* Ti3Nb2CN4 (I4mm): DFT-r2SCAN lattice parameter along the a axis 3.064 angstrom, lattice constant c 21.62 angstrom
* Hg₇Se₂Te₅ (P1, triclinic), antimony atom occupying a tellurium lattice site (Sb_{Te}) (site 2 of 5), 1 out of 10: DFT-r2SCAN lattice parameter along the a axis 4.525 angstrom, lattice parameter b 7.901 angstrom, lattice constant c 13.80 angstrom, mean distance between the dopant and its 4 nearest neighbours 2.736 angstrom, volume change per atom -0.457 %